Simulation summary

* wurtzite zinc oxide, Tc on the Zn site, charge +2, spin 1/2, about Cs symmetry, nucleus: O with 3 Zn at 1.95 to 1.97 Å and 1 Tc at 2.15 Å, 2.15 Å from the atom with the most spin: PBEsol on HSE06 geometries (remark: the ground state is unsure) C_Q(¹⁷O) 0.52 MHz, integrated spin magnetization in the atom's Voronoi volume 0.013 electrons
* dangling bond on an O bonded to a single Si, near the interface of SiO2 on Si(111), z = 4.2 Å into amorphous SiO2, with z = 0 at interface 1: HISS (remark: one site in one model; one charge is only metastable; the defect moves or rebonds away from this site; a nearby site is lower; a lower state of another sort isn't counted; its rebonding leaves an atom further out short of a bond; the same calculation in HSE06 missed its lab check) ε(0/-1) − E_VBM, Si 2.71 eV
* ordered Ga0.125Al0.875N (space group Cm, No. 8), Bi-on-Al substitution, ordered-alloy cell, site 4b, N coordination number 4, mean interatomic distance to these N atoms 1.89 Å: DD-RSH-CAM (remark: spin-orbit coupling matters here, and is left out; a charge may not be stable) (0/−) level relative to the valence band maximum 5.25 eV, (0/−) level's depth below the conduction band minimum 0.73 eV, (−/2−) level relative to the valence band maximum 5.47 eV, (−/2−) level's depth below the conduction band minimum 0.51 eV
* m-phase HfO2(001) on an amorphous SiO2 layer, O atom (bonded to 2 Si at 1.63 to 1.98 Å and 1 Hf at 2.16 Å; 2.5 Å from the defect's centre; 0.7 Å into the amorphous SiO2 from the interface) at interstitial H (charge -1; 3.1 Å into the amorphous SiO2 from the interface) in a stack: HSE06 ΔSCF (remark: atoms' shifts narrowly missed their lab check; one small model of the interface; includes this model's interface dipole) O 1s binding energy shift with respect to the average peak position within the monoclinic HfO2 without the defect 0.67 eV
* gas-phase ion-pair formation e⁻ + Ru(CO)(PMe3) → Ru(PMe3)⁻ + CO⁺ + e⁻: CCSD(T)//ωB97X-D3(BJ) (remark: not checked against measurements; some of this molecule's thresholds have a large triples correction; a ground state's spin is unsure) E_th (thermochemical, 0 K) 15.78 eV
* bare m-HfO2(-111), band of the antisymmetric N-C stretch of CH3 bonded to N (mixed with the rock of CH3 bonded to N; the lower in wavenumber of 2 such; one mode per cell) at the reacting site after the step SiMe2(NMe2)2 → SiMe2(NMe2)* + NMe2*, slab model with a cell area of 1.3 nm²: r²SCAN+rVV10 (remark: not checked against measurements; the product may have lower forms) I_IR per cell (E ⊥ surface) 0.0 km/mol
* wurtzite GaN, Rh_Ga defect, charge +1, spin 1/2, about C1 symmetry, nucleus: Ga with 4 N at 1.93 to 1.98 Å, 3.25 Å from the atom with the most spin: PBEsol on HSE06 geometries C_Q(⁶⁹Ga) 12.1 MHz, integrated spin magnetization in the atom's Voronoi volume 0.009 electrons
* Si3N4 on Si(001), Si atom (bonded to 3 N at 1.72 to 1.86 Å and 1 Si at 2.46 Å; 3.5 Å from the defect's centre; 0.3 Å into the amorphous Si3N4 from the interface) at interstitial H (charge +1; 0.4 Å into the Si from the interface) in a stack: r²SCAN ΔSCF on HSE06 geometries (remark: atoms' shifts narrowly missed their lab check; one small model of the interface; the frozen core made Si's shifts 12% too large in test molecules) Si 2p core-level shift relative to the same atom in the defect-free structure 0.35 eV
* Pt (space group Fm-3m), free-standing 0.68 nm thick (111) film, 3 atomic layers, with 7.5 H atoms/nm² adsorbed in an ordered layer on the top face, 300 K, current along [10-1]: DFT-PBEsol (remark: not checked against measurements) conductance per unit width in the ballistic limit (Fermi energy shifted by -0.2 eV) 12.9 G₀/nm, conductance per unit width in the ballistic limit (Fermi energy shifted by -0.1 eV) 13.3 G₀/nm, conductance per unit width in the ballistic limit (Fermi energy shifted by +0.1 eV) 12.9 G₀/nm, conductance per unit width in the ballistic limit (Fermi energy shifted by +0.2 eV) 11.9 G₀/nm
* the reaction Mo(NH3)(CO)6* → Mo(NH3)(CO)5* + CO* on Mo/N-terminated β-Mo2N(001): RPBE//rev-vdW-DF2 (remark: the path may rise further; only an estimate, as no saddle converged) activation energy from the adsorbed reactant 0.00 eV
* TaN (space group P-6m2, #187), Re_Ta defect: PBEsol on r²SCAN geometries (remark: not checked against measurements) Re impurity formation energy, referenced to bulk Re and bulk Ta 3.18 eV
* Si(100)-(2×1):H surface (one H per dimer atom) after substitution of I for H at 3.4 sites/nm², recoil ejection of SiI from the surface, single trajectory, recoil energy 31.27 eV, whole SiI group kicked along the outward surface normal, 3 Si–Si bonds to the surface, group's Si atom 2.27 Å below the topmost atom, 1.18 nm² cell, 0 K: r²SCAN molecular dynamics net potential-energy increase ΔE_p after 62.62 fs 7.91 eV, net potential-energy increase ΔE_p after 72.15 fs 8.68 eV, net potential-energy increase ΔE_p after 140.83 fs 10.06 eV